At the HSE06 on r²SCAN geometries level, Sr interstitial in a-La2O3 (net charge +2, Fermi energy at midgap, cell average over ground-state sites) (remark: not checked against measurements; a learned potential made the glass; the glass settled further in some cells; this method may prefer other sites) shows a solution energy relative to a free Sr atom of -6.51 eV. According to RPBE on rescaled r²SCAN geometries, He at a vacancy trap on the Ta sublattice of TaC in Fm-3m (He coordination: 6 C, includes vacancy creation, reference states: gaseous He, pure element for removed Ta) (remark: not checked against measurements) has a heat of solution without zero-point correction of 4.51 eV and a dissolution energy with r2SCAN zero-point correction of 4.61 eV. At the PBEsol on r²SCAN geometries level, Fe on Ti's site in Ti2AlC in P63/mmc (remark: not checked against measurements) shows a solution energy of Fe relative to bulk Fe and bulk Ti of 1.84 eV. According to r²SCAN, Mo interstitial in a-CaMgSi2O6 (net charge 0, mean of per-cell minimum-energy sites) (remark: not checked against measurements; a learned potential made the glass) has a solution energy referenced to bulk Mo of 3.53 eV and a solution energy relative to a free Mo atom of -2.08 eV. According to PBE0-D3(BJ) on r²SCAN+rVV10 geometries, one triplet O2 molecule in a-HfO2 (at the minimum-energy site of one simulation cell, centre 1.98 Å from the closest atom of the guest-free glass, closest contact O···O = 2.16 Å) (remark: not checked against measurements; a learned potential made the glass; the search can miss sites where the gas takes an electron or reacts; the gas is partly an ion, which semilocal DFT favours; some of the gas's spin passes to the glass) has a solution energy E_sol (gas-phase reference, negative = bound) of 1.76 eV. At the r²SCAN level, La on Ti's site in TiSi in Pnma (rich limits set by the pure elements or spontaneous vacancies, ignoring other compounds) (remark: not checked against measurements) shows a solution energy of La under Ti-rich conditions, relative to bulk La of 3.41 eV and a solution energy of La under Si-rich conditions, relative to bulk La of 1.80 eV. According to PBEsol on r²SCAN geometries, a Pt substitutional on vanadium (Pt(V)) in V2N in P-31m (remark: not checked against measurements) has a solution energy of Pt relative to bulk Pt and bulk V of 3.20 eV. At the PBEsol on rescaled r²SCAN geometries level, S trapped at a vacancy of N in MoN in Pnma (S next to 6 Mo and 6 N, including the vacancy's formation, S taken from H2S with release of H2, removed N referred to the pure element) (remark: not checked against measurements; the defect's cell may have distorted, which slightly raises its energy) shows a heat of solution without zero-point correction of 2.55 eV and a dissolution energy with r2SCAN zero-point correction of 2.50 eV. According to RPBE on r²SCAN geometries, Sb on Pt's site in PtAl2 in Fm-3m (rich limits set by the pure elements or spontaneous vacancies, ignoring other compounds) (remark: not checked against measurements) has a solution energy of Sb under Pt-rich conditions, relative to bulk Sb of 2.45 eV and a solution energy of Sb under Al-rich conditions, relative to bulk Sb of -0.19 eV. At the r²SCAN level, F in an interstitial position (F(i)) in Nb2N in P-31m (energetically preferred site, F with 4 Nb and 3 N neighbors, HF as the F source, H2 released) (remark: not checked against measurements) shows a heat of solution without zero-point correction of 1.95 eV and a dissolution energy including zero-point vibrational energy of 1.93 eV. According to optB86b-vdW on r²SCAN geometries, Y on Hf's site in HfB2 in P6/mmm (remark: not checked against measurements; may not be converged with the cell's size) has a solution energy of Y relative to bulk Y and bulk Hf of 1.12 eV. At the r²SCAN+rVV10 on r²SCAN geometries level, Co_i in a-SiCN:H ([H] = 21 at.%) (net charge -1, Fermi energy at midgap, cell average over ground-state sites) (remark: not checked against measurements; the glass is a bond-switching model; the guest binds to a flaw of the glass in some cells; the glass settled further in some cells) shows a solution energy referenced to bulk Co of 0.98 eV and a solution energy relative to a free Co atom of -3.91 eV. According to r²SCAN+rVV10 on rescaled r²SCAN geometries, Br in an interstitial position (Br(i)) in TaN in P-62m (energetically most favorable site, Br dislodges N and takes its place, 5 Ta and 4 N around Br, host N moved off regular sites, for HBr decomposing to dissolved Br and free H2) (remark: not checked against measurements; the small cell strains the interstitial, raising its energy) has a heat of solution without zero-point correction of 9.46 eV and a dissolution energy with r2SCAN zero-point correction of 9.49 eV. At the r²SCAN level, Ga interstitial in a-Ga2O3 (net charge +3, Fermi energy at midgap, cell average over ground-state sites) (remark: not checked against measurements; a learned potential made the glass) shows a solution energy referenced to bulk Ga of -2.84 eV and a solution energy relative to a free Ga atom of -5.68 eV. According to r²SCAN, a Fe substitutional on vanadium (Fe(V)) in V2AlC in P6_3/mmc (remark: not checked against measurements) has a solution energy of Fe relative to bulk Fe and bulk V of 1.58 eV. According to HSE06 on r²SCAN geometries, Ta interstitial in a-Si3N4 (net charge +1, Fermi energy at midgap, cell average over ground-state sites) (remark: not checked against measurements; a learned potential made the glass; the guest binds to a flaw of the glass in some cells) has a solution energy relative to a free Ta atom of -6.37 eV.